Calculated properties

PBE+D3(BJ) run on β-trimagnesium diarsenide finished: ΔHf = -0.62 eV/atom; vs lab value: Mg3As2 (phase not stated): formation enthalpy -440 kJ/mol, or -0.91 eV/atom (298 K, Knudsen effusion mass spectrometry)
PET-OMat-S (machine-learned potential) run on CoFe5B6 (Amm2) finished: ΔHf = -0.37 eV/atom
PBEsol run on vanadium(IV) oxide (Fm-3m) finished: ΔHf = -2.17 eV/atom; vs lab value: VO2 (P21/c): formation enthalpy -715.5 kJ/mol (298 K)
MACE-MPA-0 (machine-learned potential) run on TaV (Cmmm) finished: ΔHf = 0.07 eV/atom
PBEsol run on Cd2Mn2N (Cmmm) finished: ΔHf = 0.00 eV/atom
vdW-DF-C09 run on Sr2SO (P4/mmm) finished: ΔHf = -2.58 eV/atom
LDA run on Al3GaZn2O8 (Cm) (remark: doubtful: it includes the strain energy of another functional's geometry) finished: ΔHf = -2.67 eV/atom
PET-OMat-S (machine-learned potential) run on CdPd2Ca (Fm-3m) finished: ΔHf = -0.56 eV/atom
PBEsol run on Al6Ni5Rh (P4/mmm) finished: ΔHf = -0.74 eV/atom
PBE run on Ga4Ni9Y (I4/mcm) finished: ΔHf = -0.40 eV/atom
PBE run on Zn6CaO7 (Imm2) finished: ΔHf = -1.61 eV/atom
PET-OMat-S (machine-learned potential) run on PbAu4GeP4 (Amm2) finished: ΔHf = -0.09 eV/atom
r²SCAN+rVV10 run on ReMo3Se8 (Pmm2) finished: ΔHf = -0.61 eV/atom
PBE run on ScMgBiSb (P4/nmm) finished: ΔHf = -0.40 eV/atom
PBE+D3(BJ) run on In5PSb4 (R3m) (remark: doubtful: it includes the strain energy of another functional's geometry) finished: ΔHf = -0.03 eV/atom
PBE run on CrAgSeTe (R3m) (remark: doubtful: it includes the strain energy of another functional's geometry) finished: ΔHf = -0.22 eV/atom